reaction Ir(acac)(CO)2* + H* → Ir(CO)2* + Hacac* on Ir(111), Hacac: acetylacetone (enol), acac: acetylacetonate; rev-vdW-DF2 (remark: the saddle is only one stage's, and another may be higher; DFT didn't follow the whole path; the saddle is mainly another motion than the bond's breaking); TS Ir···O distance (bond cleavage) 2.20 angstrom; forming O-H bond distance at the TS 2.87 angstrom; magnitude of the imaginary vibrational wavenumber at the saddle point, slab kept rigid 1104 1/cm; Bader charge on the adsorbate in the transition state (net) -0.04 e; zero-point energy correction to the forward activation energy -0.11 eV